A Ga substitutional on Be in wurtzite BeO (charge state -1) was studied in HSE06, where its separation between the gallium atom and each of its 3 nearest oxygen atoms equals 1.98 Å, its Ga–O bond-stretching force constant (3 nearest O neighbours) equals 8.1 eV/Å², its separation between gallium and its 4th closest neighboring oxygen atom equals 2.33 Å and its bond-stretching force constant k between Ga and its 4th closest O atom equals 2.8 eV/Å².